Relaxed structures from a DFT study of these cases:
- a 2-atom Zn cluster on Si(111), with one CH3 on each top Si atom
- a single Zn adatom on Si(111), with one CH3 on each top Si atom
- a 3-atom Zn cluster on Si(111), with one CH3 on each top Si atom
- a 4-atom Zn cluster on Si(111), with one CH3 on each top Si atom
- a 5-atom Zn cluster on Si(111), with one CH3 on each top Si atom
- a 6-atom Zn cluster on Si(111), with one CH3 on each top Si atom

They can include metastable forms and reference structures, such as a clean host or a free molecule. Learned potentials proposed many of the starting structures, and made any amorphous part.

A slab (C9H36Si54Zn5), relaxed in r2SCAN+rVV10 with the first 27 atoms held:
104
Lattice="11.531 0 0 -5.7655 9.9861 0 0 0 29.4" pbc="T T F"
H 1.919 1.111 2
H 5.762 1.111 2
H 9.606 1.111 2
H -0.003 4.44 2
H 3.841 4.44 2
H 7.684 4.44 2
H -1.925 7.769 2
H 1.919 7.769 2
H 5.762 7.769 2
Si 1.919 1.111 3.496
Si 5.762 1.111 3.496
Si 9.606 1.111 3.496
Si -0.003 4.44 3.496
Si 3.841 4.44 3.496
Si 7.684 4.44 3.496
Si -1.925 7.769 3.496
Si 1.919 7.769 3.496
Si 5.762 7.769 3.496
Si 3.841 0.002 4.28
Si 7.684 0.002 4.28
Si 11.528 0.002 4.28
Si 1.919 3.33 4.28
Si 5.762 3.33 4.28
Si 9.606 3.33 4.28
Si -0.003 6.659 4.28
Si 3.841 6.659 4.28
Si 7.684 6.659 4.28
Si 3.841 0.001 6.628
Si 7.684 -0.001 6.626
Si 11.529 0.001 6.627
Si 1.92 3.331 6.627
Si 5.762 3.33 6.627
Si 9.607 3.33 6.627
Si -0.002 6.658 6.627
Si 3.84 6.657 6.626
Si 7.684 6.659 6.627
Si -0.001 2.22 7.407
Si 3.84 2.22 7.41
Si 7.684 2.219 7.404
Si -1.924 5.549 7.408
Si 1.919 5.549 7.414
Si 5.762 5.549 7.409
Si -3.846 8.877 7.412
Si -0.003 8.876 7.41
Si 3.841 8.875 7.408
Si 0.003 2.221 9.755
Si 3.839 2.222 9.759
Si 7.686 2.22 9.75
Si 1.92 5.549 9.765
Si -1.921 5.55 9.757
Si 5.76 5.551 9.757
Si -3.845 8.878 9.761
Si -0.001 8.876 9.759
Si 3.843 8.874 9.755
Si 5.763 1.111 10.537
Si 9.612 1.109 10.529
Si 7.684 4.441 10.532
Si -1.923 7.767 10.549
Si 1.921 1.11 10.552
Si -0.003 4.438 10.551
Si 3.843 4.439 10.553
Si 1.921 7.77 10.552
Si 5.765 7.768 10.551
C 5.771 1.111 12.445
C 9.613 1.104 12.434
C 7.691 4.428 12.438
C 1.92 1.111 12.458
C -0.011 4.431 12.458
C 3.848 4.437 12.458
C -1.924 7.763 12.456
C 1.92 7.774 12.459
C 5.761 7.765 12.457
H 2.522 0.289 12.85
H 6.381 0.288 12.825
H 10.211 0.281 12.831
H 0.907 0.999 12.85
H 4.763 0.996 12.848
H 8.597 0.994 12.82
H 6.184 2.044 12.834
H 10.018 2.035 12.834
H 4.455 3.618 12.85
H 8.296 3.596 12.806
H -1.027 4.315 12.842
H 6.683 4.309 12.841
H 8.108 5.353 12.842
H -1.318 6.943 12.845
H 6.362 6.942 12.849
H -2.938 7.646 12.844
H 0.906 7.665 12.848
H 4.748 7.654 12.846
H -1.52 8.697 12.85
H 2.331 8.708 12.849
H 2.33 2.043 12.85
H 0.591 3.608 12.851
H 2.837 4.319 12.853
H 0.394 5.363 12.856
H 4.255 5.37 12.852
H 2.521 6.953 12.854
H 6.171 8.697 12.853
Zn 7.462 1.05 15.547
Zn 8.738 3.239 15.566
Zn 5.992 3.365 16.072
Zn 10.132 0.957 16.31
Zn 8.029 2.168 17.773

A slab (C9H36Si54Zn5), relaxed in PBEsol with the first 27 atoms held:
104
Lattice="11.531 0 0 -5.7655 9.9861 0 0 0 29.4" pbc="T T F"
H 1.919 1.111 2
H 5.762 1.111 2
H 9.606 1.111 2
H -0.003 4.44 2
H 3.841 4.44 2
H 7.684 4.44 2
H -1.925 7.769 2
H 1.919 7.769 2
H 5.762 7.769 2
Si 1.919 1.111 3.496
Si 5.762 1.111 3.496
Si 9.606 1.111 3.496
Si -0.003 4.44 3.496
Si 3.841 4.44 3.496
Si 7.684 4.44 3.496
Si -1.925 7.769 3.496
Si 1.919 7.769 3.496
Si 5.762 7.769 3.496
Si 3.841 0.002 4.28
Si 7.684 0.002 4.28
Si 11.528 0.002 4.28
Si 1.919 3.33 4.28
Si 5.762 3.33 4.28
Si 9.606 3.33 4.28
Si -0.003 6.659 4.28
Si 3.841 6.659 4.28
Si 7.684 6.659 4.28
Si -0.003 0.004 6.624
Si 3.839 0.004 6.624
Si 7.686 0.004 6.624
Si 1.919 3.328 6.625
Si 5.762 3.331 6.627
Si 9.606 3.329 6.625
Si -0.003 6.658 6.624
Si 3.842 6.659 6.625
Si 7.683 6.659 6.625
Si -0.003 2.221 7.41
Si 3.841 2.221 7.41
Si 7.684 2.221 7.41
Si -1.926 5.548 7.403
Si 1.919 5.547 7.402
Si 5.763 5.549 7.41
Si -3.849 8.879 7.405
Si -0.003 8.88 7.396
Si 3.843 8.879 7.403
Si -1.926 5.545 9.748
Si 1.92 5.543 9.747
Si -0.003 8.885 9.739
Si 3.848 8.882 9.749
Si -0.004 2.22 9.759
Si 3.84 2.222 9.76
Si 7.685 2.223 9.759
Si 5.763 5.55 9.759
Si -3.851 8.881 9.752
Si 1.919 1.112 10.548
Si 5.763 1.111 10.545
Si 9.605 1.111 10.548
Si -0.004 4.441 10.542
Si 3.842 4.441 10.548
Si 7.685 4.442 10.55
Si -1.923 7.769 10.514
Si 1.92 7.768 10.508
Si 5.763 7.768 10.549
C -0.007 4.451 12.448
C -1.913 7.77 12.42
C 1.915 7.771 12.414
C 1.921 1.11 12.454
C 5.763 1.094 12.452
C 9.604 1.101 12.454
C 3.832 4.45 12.453
C 7.689 4.442 12.455
C 5.763 7.774 12.455
H 2.566 0.307 12.847
H 6.415 0.291 12.835
H 10.243 0.292 12.843
H 4.748 0.925 12.849
H 8.586 0.945 12.847
H 2.296 2.068 12.848
H 8.331 3.637 12.848
H -1.025 4.306 12.843
H 2.813 4.293 12.843
H 0.373 5.412 12.836
H 4.199 5.411 12.847
H -1.263 6.966 12.804
H 2.575 6.978 12.806
H -2.928 7.607 12.818
H 0.895 7.596 12.796
H -1.54 8.734 12.806
H 2.271 8.742 12.799
H 6.135 8.734 12.846
H 0.907 0.952 12.851
H 6.131 2.05 12.858
H 9.979 2.054 12.856
H 0.633 3.651 12.853
H 4.475 3.651 12.857
H 6.673 4.29 12.851
H 8.067 5.398 12.852
H 6.406 6.973 12.854
H 4.746 7.619 12.852
Zn 0.213 8.693 15.428
Zn 1.575 6.195 15.528
Zn -1.419 6.358 15.601
Zn -2.443 8.815 15.641
Zn 2.852 8.519 15.686

A slab (C9H36Si54Zn5), relaxed in rev-vdW-DF2 with the first 27 atoms held:
104
Lattice="11.531 0 0 -5.7655 9.9861 0 0 0 29.4" pbc="T T F"
H 1.919 1.111 2
H 5.762 1.111 2
H 9.606 1.111 2
H -0.003 4.44 2
H 3.841 4.44 2
H 7.684 4.44 2
H -1.925 7.769 2
H 1.919 7.769 2
H 5.762 7.769 2
Si 1.919 1.111 3.496
Si 5.762 1.111 3.496
Si 9.606 1.111 3.496
Si -0.003 4.44 3.496
Si 3.841 4.44 3.496
Si 7.684 4.44 3.496
Si -1.925 7.769 3.496
Si 1.919 7.769 3.496
Si 5.762 7.769 3.496
Si 3.841 0.002 4.28
Si 7.684 0.002 4.28
Si 11.528 0.002 4.28
Si 1.919 3.33 4.28
Si 5.762 3.33 4.28
Si 9.606 3.33 4.28
Si -0.003 6.659 4.28
Si 3.841 6.659 4.28
Si 7.684 6.659 4.28
Si -0.003 0.004 6.635
Si 3.839 0.003 6.637
Si 7.685 0.003 6.636
Si 1.919 3.329 6.637
Si 5.762 3.331 6.637
Si 9.605 3.33 6.637
Si -0.004 6.659 6.636
Si 3.84 6.66 6.636
Si 7.683 6.66 6.637
Si -0.003 2.222 7.431
Si 3.841 2.221 7.432
Si 7.683 2.221 7.431
Si -1.926 5.549 7.427
Si 1.919 5.549 7.426
Si 5.762 5.551 7.429
Si -3.848 8.88 7.428
Si -0.003 8.88 7.424
Si 3.842 8.88 7.426
Si -0.004 2.223 9.789
Si 3.84 2.222 9.791
Si 7.682 2.223 9.789
Si -1.928 5.548 9.783
Si 1.919 5.546 9.783
Si 5.761 5.55 9.787
Si -3.853 8.882 9.786
Si -0.005 8.882 9.78
Si 3.843 8.883 9.783
Si 1.917 1.113 10.584
Si 5.763 1.111 10.585
Si 9.604 1.113 10.582
Si -0.005 4.443 10.581
Si 3.84 4.441 10.583
Si 7.682 4.442 10.583
Si -1.928 7.77 10.564
Si 1.92 7.769 10.559
Si 5.76 7.769 10.582
C 1.915 1.114 12.501
C 5.759 1.103 12.504
C 9.602 1.115 12.499
C -0.005 4.449 12.499
C 3.837 4.444 12.499
C 7.68 4.442 12.499
C -1.922 7.77 12.482
C 1.914 7.771 12.477
C 5.755 7.77 12.498
H 2.546 0.303 12.895
H 6.39 0.289 12.893
H 10.228 0.301 12.894
H 0.9 0.971 12.897
H 4.742 0.961 12.898
H 8.584 0.977 12.892
H 6.148 2.049 12.906
H 2.302 2.064 12.896
H 9.991 2.063 12.896
H 0.62 3.638 12.899
H 4.465 3.635 12.898
H 8.31 3.632 12.895
H -1.022 4.319 12.896
H 2.82 4.308 12.894
H 6.664 4.301 12.894
H 0.389 5.399 12.89
H 4.225 5.396 12.893
H 8.067 5.392 12.896
H -1.286 6.959 12.868
H 2.555 6.968 12.87
H 6.385 6.96 12.895
H -2.938 7.623 12.881
H 0.895 7.618 12.865
H 4.74 7.634 12.897
H -1.536 8.723 12.873
H 2.29 8.731 12.866
H 6.146 8.72 12.891
Zn 0.263 8.633 15.715
Zn 1.835 6.024 15.824
Zn -1.602 6.223 15.917
Zn 3.168 8.671 15.936
Zn -2.615 9.019 15.982

A slab (C9H36Si54Zn5), relaxed in PBEsol with the first 27 atoms held:
104
Lattice="11.531 0 0 -5.7655 9.9861 0 0 0 29.4" pbc="T T F"
H 1.919 1.111 2
H 5.762 1.111 2
H 9.606 1.111 2
H -0.003 4.44 2
H 3.841 4.44 2
H 7.684 4.44 2
H -1.925 7.769 2
H 1.919 7.769 2
H 5.762 7.769 2
Si 1.919 1.111 3.496
Si 5.762 1.111 3.496
Si 9.606 1.111 3.496
Si -0.003 4.44 3.496
Si 3.841 4.44 3.496
Si 7.684 4.44 3.496
Si -1.925 7.769 3.496
Si 1.919 7.769 3.496
Si 5.762 7.769 3.496
Si 3.841 0.002 4.28
Si 7.684 0.002 4.28
Si 11.528 0.002 4.28
Si 1.919 3.33 4.28
Si 5.762 3.33 4.28
Si 9.606 3.33 4.28
Si -0.003 6.659 4.28
Si 3.841 6.659 4.28
Si 7.684 6.659 4.28
Si 3.841 0.002 6.624
Si 7.685 0.002 6.624
Si 11.527 0 6.623
Si 1.92 3.329 6.624
Si 5.763 3.329 6.624
Si 9.606 3.329 6.623
Si -0.002 6.659 6.623
Si 3.842 6.66 6.623
Si 7.683 6.659 6.622
Si -0.002 2.218 7.402
Si 3.841 2.22 7.407
Si 7.685 2.22 7.408
Si -1.925 5.549 7.399
Si 1.921 5.55 7.401
Si 5.763 5.548 7.405
Si -3.846 8.878 7.403
Si -0.002 8.878 7.404
Si 3.841 8.878 7.407
Si -0.002 2.216 9.746
Si -1.924 5.547 9.743
Si 1.924 5.549 9.745
Si -3.846 8.877 9.748
Si 3.842 2.219 9.754
Si 7.686 2.22 9.755
Si 5.763 5.545 9.751
Si 0.002 8.879 9.75
Si 3.84 8.878 9.754
Si 1.92 1.109 10.54
Si 5.764 1.11 10.543
Si 9.609 1.111 10.544
Si 0.001 4.437 10.519
Si 3.841 4.438 10.542
Si 7.688 4.44 10.541
Si -1.921 7.767 10.527
Si 1.92 7.765 10.542
Si 5.763 7.765 10.533
C 1.917 1.106 12.447
C 5.763 1.107 12.449
C -0.004 4.443 12.421
C 3.838 4.441 12.448
C 7.691 4.446 12.447
C -1.927 7.76 12.434
C 1.915 7.761 12.449
C 5.768 7.767 12.44
C 9.611 1.118 12.45
H 2.561 0.3 12.836
H 6.409 0.306 12.841
H 10.258 0.321 12.848
H 0.9 0.948 12.84
H 4.745 0.948 12.84
H 8.594 0.96 12.845
H 2.29 2.062 12.846
H 6.133 2.067 12.844
H 9.98 2.082 12.839
H 0.63 3.64 12.829
H 4.483 3.64 12.842
H 8.335 3.644 12.844
H -1.024 4.299 12.811
H 2.821 4.282 12.84
H 6.675 4.293 12.845
H 0.369 5.402 12.816
H 4.208 5.401 12.84
H 8.07 5.403 12.839
H -1.285 6.958 12.831
H 2.556 6.956 12.841
H 6.42 6.968 12.83
H -2.95 7.594 12.811
H 0.897 7.604 12.84
H 4.755 7.609 12.843
H -1.566 8.72 12.839
H 2.288 8.718 12.846
H 6.141 8.731 12.824
Zn -3.942 8.393 15.513
Zn -1.39 3.992 15.786
Zn 0.293 5.921 15.869
Zn -2.226 6.435 15.854
Zn -1.144 5.383 17.945

A slab (C9H36Si54Zn5), relaxed in rev-vdW-DF2 with the first 27 atoms held:
104
Lattice="11.531 0 0 -5.7655 9.9861 0 0 0 29.4" pbc="T T F"
H 1.919 1.111 2
H 5.762 1.111 2
H 9.606 1.111 2
H -0.003 4.44 2
H 3.841 4.44 2
H 7.684 4.44 2
H -1.925 7.769 2
H 1.919 7.769 2
H 5.762 7.769 2
Si 1.919 1.111 3.496
Si 5.762 1.111 3.496
Si 9.606 1.111 3.496
Si -0.003 4.44 3.496
Si 3.841 4.44 3.496
Si 7.684 4.44 3.496
Si -1.925 7.769 3.496
Si 1.919 7.769 3.496
Si 5.762 7.769 3.496
Si 3.841 0.002 4.28
Si 7.684 0.002 4.28
Si 11.528 0.002 4.28
Si 1.919 3.33 4.28
Si 5.762 3.33 4.28
Si 9.606 3.33 4.28
Si -0.003 6.659 4.28
Si 3.841 6.659 4.28
Si 7.684 6.659 4.28
Si 3.841 0.002 6.637
Si 7.684 0.002 6.637
Si 11.527 0.001 6.636
Si 1.919 3.33 6.637
Si 5.762 3.33 6.637
Si 9.605 3.329 6.637
Si -0.003 6.66 6.637
Si 3.841 6.66 6.637
Si 7.683 6.66 6.636
Si -0.003 2.22 7.426
Si 3.841 2.221 7.431
Si 7.684 2.221 7.432
Si -1.926 5.55 7.425
Si 5.762 5.549 7.429
Si 1.92 5.55 7.426
Si -3.847 8.879 7.428
Si -0.003 8.879 7.429
Si 3.84 8.879 7.43
Si -0.004 2.218 9.783
Si 3.84 2.221 9.789
Si 7.684 2.221 9.79
Si -1.927 5.549 9.781
Si 5.761 5.548 9.787
Si 1.921 5.551 9.783
Si -3.849 8.88 9.786
Si -0.002 8.88 9.786
Si 3.839 8.88 9.789
Si 1.918 1.113 10.581
Si 5.761 1.112 10.585
Si 9.606 1.112 10.585
Si -0.003 4.44 10.565
Si 3.839 4.44 10.584
Si 7.684 4.441 10.582
Si -1.925 7.769 10.572
Si 1.917 7.768 10.583
Si 5.761 7.768 10.578
C 1.916 1.113 12.497
C 5.76 1.108 12.502
C 9.609 1.113 12.502
C -0.005 4.441 12.477
C 3.836 4.441 12.501
C 7.687 4.444 12.498
C -1.925 7.764 12.488
C 1.915 7.766 12.5
C 5.762 7.765 12.494
H 2.546 0.302 12.891
H 6.391 0.297 12.895
H 10.241 0.305 12.896
H 0.899 0.971 12.892
H 4.743 0.966 12.895
H 8.593 0.972 12.898
H 2.302 2.063 12.894
H 6.146 2.059 12.897
H 9.995 2.065 12.895
H 0.62 3.631 12.88
H 4.467 3.632 12.896
H 8.315 3.632 12.894
H -1.023 4.305 12.871
H 2.819 4.3 12.894
H 6.671 4.309 12.896
H 0.381 5.391 12.874
H 4.221 5.393 12.894
H 8.081 5.393 12.892
H -1.295 6.953 12.883
H 2.541 6.953 12.894
H 6.395 6.956 12.885
H -2.944 7.619 12.878
H 0.897 7.627 12.893
H 4.746 7.622 12.892
H -1.542 8.714 12.888
H 2.303 8.715 12.896
H 6.147 8.717 12.887
Zn -3.981 8.662 15.845
Zn -1.402 3.926 15.989
Zn 0.435 5.89 16.049
Zn -2.179 6.508 16.081
Zn -1.056 5.371 18.245

A slab (C9H36Si54Zn6), relaxed in r2SCAN+rVV10 with the first 27 atoms held:
105
Lattice="11.531 0 0 -5.7655 9.9861 0 0 0 29.4" pbc="T T F"
H 1.919 1.111 2
H 5.762 1.111 2
H 9.606 1.111 2
H -0.003 4.44 2
H 3.841 4.44 2
H 7.684 4.44 2
H -1.925 7.769 2
H 1.919 7.769 2
H 5.762 7.769 2
Si 1.919 1.111 3.496
Si 5.762 1.111 3.496
Si 9.606 1.111 3.496
Si -0.003 4.44 3.496
Si 3.841 4.44 3.496
Si 7.684 4.44 3.496
Si -1.925 7.769 3.496
Si 1.919 7.769 3.496
Si 5.762 7.769 3.496
Si 3.841 0.002 4.28
Si 7.684 0.002 4.28
Si 11.528 0.002 4.28
Si 1.919 3.33 4.28
Si 5.762 3.33 4.28
Si 9.606 3.33 4.28
Si -0.003 6.659 4.28
Si 3.841 6.659 4.28
Si 7.684 6.659 4.28
Si 3.838 0.003 6.633
Si 7.681 0.004 6.633
Si 11.524 0.003 6.633
Si 1.916 3.333 6.633
Si 5.76 3.332 6.632
Si 9.603 3.332 6.632
Si -0.007 6.661 6.633
Si 3.838 6.66 6.633
Si 7.681 6.66 6.632
Si -0.008 2.223 7.42
Si 3.835 2.223 7.42
Si 7.679 2.224 7.423
Si -1.931 5.552 7.423
Si 1.913 5.554 7.423
Si 5.757 5.552 7.423
Si -3.852 8.881 7.42
Si -0.007 8.88 7.423
Si 3.834 8.88 7.423
Si -0.011 2.228 9.773
Si 3.839 2.228 9.773
Si 7.68 2.229 9.775
Si -1.932 5.554 9.775
Si 1.914 5.558 9.776
Si 5.76 5.553 9.776
Si -3.852 8.88 9.773
Si -0.007 8.882 9.776
Si 3.833 8.883 9.776
Si 1.911 1.117 10.555
Si 5.757 1.117 10.565
Si 9.598 1.117 10.565
Si -0.011 4.448 10.565
Si 3.834 4.447 10.565
Si 7.677 4.446 10.577
Si -1.932 7.774 10.565
Si 1.911 7.775 10.578
Si 5.754 7.773 10.564
C 1.904 1.114 12.47
C 5.742 1.115 12.471
C 9.6 1.111 12.471
C -0.016 4.439 12.47
C 3.816 4.437 12.47
C 7.669 4.443 12.482
C -1.941 7.783 12.471
C 1.904 7.772 12.485
C 5.75 7.776 12.47
H 10.197 0.278 12.85
H 0.887 0.979 12.85
H 4.723 0.992 12.846
H 2.793 4.326 12.84
H 2.525 0.301 12.857
H 6.346 0.298 12.871
H 8.591 1.004 12.872
H 10.023 2.035 12.872
H 2.292 2.059 12.859
H 6.131 2.05 12.877
H 0.591 3.615 12.854
H 4.407 3.612 12.872
H 8.278 3.628 12.875
H -1.026 4.316 12.866
H 6.655 4.321 12.867
H 0.392 5.368 12.872
H 4.215 5.366 12.881
H 8.067 5.38 12.876
H 2.503 6.949 12.879
H -1.341 6.967 12.88
H 6.364 6.97 12.875
H -2.954 7.682 12.865
H 0.889 7.663 12.872
H 4.737 7.658 12.863
H -1.527 8.72 12.851
H 2.313 8.704 12.881
H 6.147 8.719 12.854
Zn 3.343 1.943 15.623
Zn 0.447 1.95 15.633
Zn 1.904 4.087 15.639
Zn -3.844 9.445 15.624
Zn 5.11 9.595 15.641
Zn -1.259 9.615 15.66

A slab (C9H36Si54Zn6), relaxed in r2SCAN+rVV10 with the first 27 atoms held:
105
Lattice="11.531 0 0 -5.7655 9.9861 0 0 0 29.4" pbc="T T F"
H 1.919 1.111 2
H 5.762 1.111 2
H 9.606 1.111 2
H -0.003 4.44 2
H 3.841 4.44 2
H 7.684 4.44 2
H -1.925 7.769 2
H 1.919 7.769 2
H 5.762 7.769 2
Si 1.919 1.111 3.496
Si 5.762 1.111 3.496
Si 9.606 1.111 3.496
Si -0.003 4.44 3.496
Si 3.841 4.44 3.496
Si 7.684 4.44 3.496
Si -1.925 7.769 3.496
Si 1.919 7.769 3.496
Si 5.762 7.769 3.496
Si 3.841 0.002 4.28
Si 7.684 0.002 4.28
Si 11.528 0.002 4.28
Si 1.919 3.33 4.28
Si 5.762 3.33 4.28
Si 9.606 3.33 4.28
Si -0.003 6.659 4.28
Si 3.841 6.659 4.28
Si 7.684 6.659 4.28
Si 3.836 0.005 6.631
Si 7.683 0.004 6.631
Si 11.524 0.004 6.632
Si 1.914 3.331 6.632
Si 5.76 3.332 6.633
Si 9.604 3.33 6.631
Si -0.007 6.657 6.631
Si 3.838 6.66 6.633
Si 7.68 6.659 6.633
Si -0.009 2.223 7.43
Si 3.835 2.225 7.426
Si 7.68 2.225 7.427
Si -1.932 5.549 7.424
Si 1.914 5.551 7.425
Si 5.757 5.552 7.431
Si -3.854 8.881 7.424
Si -0.008 8.881 7.414
Si 3.836 8.881 7.428
Si -0.01 2.224 9.784
Si 3.832 2.228 9.778
Si 7.683 2.229 9.779
Si -1.933 5.548 9.775
Si 1.913 5.548 9.777
Si 5.756 5.553 9.785
Si -3.858 8.886 9.775
Si -0.006 8.883 9.762
Si 3.839 8.885 9.78
Si -1.932 7.776 10.548
Si 1.912 1.117 10.581
Si 5.755 1.115 10.557
Si 9.597 1.116 10.587
Si -0.012 4.445 10.579
Si 3.832 4.445 10.587
Si 7.675 4.446 10.589
Si 1.91 7.772 10.559
Si 5.755 7.773 10.584
C 1.914 1.106 12.486
C 5.744 1.105 12.464
C 9.588 1.112 12.492
C 3.816 4.446 12.493
C 7.666 4.436 12.495
C -0.017 4.451 12.485
C -1.933 7.758 12.456
C 1.885 7.78 12.467
C 5.755 7.775 12.49
H 4.726 0.998 12.846
H -1.333 6.923 12.827
H -2.949 7.64 12.839
H 0.862 7.672 12.838
H 2.512 0.276 12.869
H 6.346 0.28 12.854
H 10.195 0.295 12.886
H 0.904 0.998 12.885
H 8.575 0.993 12.883
H 2.334 2.03 12.888
H 6.151 2.039 12.858
H 9.989 2.047 12.888
H 0.571 3.623 12.885
H 4.411 3.624 12.896
H 8.264 3.61 12.885
H 2.8 4.34 12.877
H 6.651 4.326 12.88
H -1.03 4.367 12.883
H 0.414 5.379 12.869
H 4.226 5.379 12.887
H 8.077 5.364 12.898
H 6.343 6.943 12.883
H 2.482 6.963 12.876
H 4.743 7.685 12.889
H -1.519 8.686 12.861
H 2.291 8.717 12.855
H 6.185 8.7 12.88
Zn 4.289 0.129 15.575
Zn -1.158 7.157 15.597
Zn -3.39 8.393 15.624
Zn 1.226 8.78 15.62
Zn 6.54 1.314 15.729
Zn 1.218 6.217 15.686

A slab (C9H36Si54Zn6), relaxed in r2SCAN+rVV10 with the first 27 atoms held:
105
Lattice="11.531 0 0 -5.7655 9.9861 0 0 0 29.4" pbc="T T F"
H 1.919 1.111 2
H 5.762 1.111 2
H 9.606 1.111 2
H -0.003 4.44 2
H 3.841 4.44 2
H 7.684 4.44 2
H -1.925 7.769 2
H 1.919 7.769 2
H 5.762 7.769 2
Si 1.919 1.111 3.496
Si 5.762 1.111 3.496
Si 9.606 1.111 3.496
Si -0.003 4.44 3.496
Si 3.841 4.44 3.496
Si 7.684 4.44 3.496
Si -1.925 7.769 3.496
Si 1.919 7.769 3.496
Si 5.762 7.769 3.496
Si 3.841 0.002 4.28
Si 7.684 0.002 4.28
Si 11.528 0.002 4.28
Si 1.919 3.33 4.28
Si 5.762 3.33 4.28
Si 9.606 3.33 4.28
Si -0.003 6.659 4.28
Si 3.841 6.659 4.28
Si 7.684 6.659 4.28
Si 3.838 0.004 6.632
Si 7.683 0.002 6.631
Si 11.524 0.003 6.631
Si 1.916 3.332 6.632
Si 5.759 3.332 6.631
Si 9.604 3.331 6.631
Si -0.003 6.662 6.63
Si 3.838 6.662 6.631
Si 7.682 6.662 6.63
Si -0.007 2.222 7.423
Si 3.836 2.223 7.425
Si 7.679 2.222 7.42
Si -1.927 5.553 7.414
Si 1.916 5.552 7.423
Si 5.757 5.553 7.42
Si -3.852 8.882 7.422
Si -0.006 8.882 7.423
Si 3.836 8.881 7.428
Si -0.007 2.223 9.774
Si 3.836 2.225 9.777
Si 7.68 2.222 9.771
Si -1.924 5.557 9.762
Si 1.917 5.556 9.775
Si 5.754 5.558 9.77
Si -3.853 8.885 9.773
Si -0.005 8.883 9.774
Si 3.835 8.883 9.781
Si 7.681 4.449 10.543
Si 1.913 1.117 10.574
Si 5.755 1.116 10.572
Si 9.6 1.119 10.574
Si -0.008 4.444 10.56
Si 3.835 4.445 10.573
Si -1.932 7.776 10.559
Si 1.911 7.773 10.579
Si 5.757 7.775 10.573
C 7.679 4.445 12.449
C 1.903 1.112 12.48
C 5.747 1.112 12.479
C 9.584 1.125 12.481
C -0.018 4.447 12.466
C 3.835 4.445 12.479
C -1.939 7.764 12.464
C 1.899 7.768 12.485
C 5.753 7.764 12.48
H 8.302 3.632 12.83
H 6.665 4.306 12.831
H 8.069 5.386 12.844
H 2.506 0.292 12.873
H 6.355 0.296 12.873
H 10.183 0.305 12.883
H 0.888 0.997 12.865
H 4.734 0.996 12.867
H 8.567 1.014 12.863
H 2.307 2.046 12.875
H 6.15 2.049 12.872
H 9.989 2.06 12.874
H 0.584 3.629 12.865
H 4.441 3.626 12.872
H -1.031 4.341 12.857
H 2.824 4.332 12.874
H 0.39 5.384 12.852
H 4.243 5.38 12.868
H -1.339 6.94 12.853
H 2.503 6.948 12.879
H 6.365 6.947 12.868
H 4.741 7.637 12.869
H -2.952 7.653 12.857
H 0.885 7.652 12.873
H -1.527 8.694 12.863
H 2.304 8.701 12.881
H 6.151 8.699 12.88
Zn 7.593 2.851 15.561
Zn 6.151 5.213 15.609
Zn -2.785 5.165 15.888
Zn -0.199 5.277 15.877
Zn -1.584 7.461 15.947
Zn -1.545 5.892 17.999

A slab (C9H36Si54Zn6), relaxed in r2SCAN+rVV10 with the first 27 atoms held:
105
Lattice="11.531 0 0 -5.7655 9.9861 0 0 0 29.4" pbc="T T F"
H 1.919 1.111 2
H 5.762 1.111 2
H 9.606 1.111 2
H -0.003 4.44 2
H 3.841 4.44 2
H 7.684 4.44 2
H -1.925 7.769 2
H 1.919 7.769 2
H 5.762 7.769 2
Si 1.919 1.111 3.496
Si 5.762 1.111 3.496
Si 9.606 1.111 3.496
Si -0.003 4.44 3.496
Si 3.841 4.44 3.496
Si 7.684 4.44 3.496
Si -1.925 7.769 3.496
Si 1.919 7.769 3.496
Si 5.762 7.769 3.496
Si 3.841 0.002 4.28
Si 7.684 0.002 4.28
Si 11.528 0.002 4.28
Si 1.919 3.33 4.28
Si 5.762 3.33 4.28
Si 9.606 3.33 4.28
Si -0.003 6.659 4.28
Si 3.841 6.659 4.28
Si 7.684 6.659 4.28
Si 3.837 0.004 6.63
Si 7.685 0.004 6.63
Si 11.526 0.002 6.628
Si 1.917 3.328 6.63
Si 5.761 3.331 6.632
Si 9.603 3.328 6.63
Si -0.005 6.659 6.629
Si 3.841 6.66 6.63
Si 7.68 6.66 6.63
Si -0.006 2.219 7.413
Si 3.839 2.222 7.418
Si 7.682 2.221 7.418
Si -1.929 5.549 7.404
Si 1.919 5.548 7.404
Si 5.761 5.55 7.418
Si -3.85 8.88 7.413
Si -0.005 8.881 7.404
Si 3.841 8.879 7.413
Si -0.006 2.216 9.765
Si 3.838 2.223 9.772
Si 7.682 2.222 9.772
Si -1.933 5.548 9.752
Si 1.922 5.548 9.753
Si 5.761 5.551 9.772
Si -3.854 8.884 9.765
Si -0.004 8.886 9.752
Si 3.845 8.883 9.765
Si -0.007 4.443 10.525
Si -1.925 7.77 10.525
Si 1.915 7.769 10.525
Si 1.917 1.114 10.564
Si 5.759 1.113 10.56
Si 9.602 1.113 10.564
Si 3.838 4.442 10.56
Si 7.682 4.441 10.56
Si 5.761 7.769 10.564
C -0.014 4.444 12.431
C -1.927 7.77 12.432
C 1.91 7.765 12.432
C 1.906 1.116 12.47
C 5.753 1.101 12.466
C 9.599 1.105 12.47
C 3.824 4.45 12.466
C 7.689 4.444 12.466
C 5.762 7.773 12.47
H 0.609 3.635 12.82
H -1.029 4.305 12.812
H 0.372 5.388 12.824
H -1.313 6.953 12.823
H 2.529 6.953 12.82
H -2.942 7.643 12.814
H 0.893 7.633 12.815
H -1.532 8.711 12.821
H 2.299 8.709 12.822
H 2.505 0.296 12.872
H 6.365 0.287 12.86
H 10.198 0.281 12.863
H 0.89 1.005 12.856
H 4.74 0.972 12.854
H 8.585 0.994 12.86
H 2.312 2.048 12.868
H 6.146 2.036 12.868
H 10.008 2.034 12.874
H 4.425 3.632 12.869
H 8.296 3.627 12.862
H 2.809 4.336 12.852
H 6.678 4.328 12.861
H 4.226 5.384 12.862
H 8.093 5.379 12.861
H 6.367 6.955 12.867
H 4.75 7.657 12.864
H 6.166 8.708 12.863
Zn -1.451 5.825 15.517
Zn 1.452 5.792 15.513
Zn 0.01 8.32 15.519
Zn -0.023 3.704 15.691
Zn -2.545 8.14 15.692
Zn 2.559 8.097 15.694
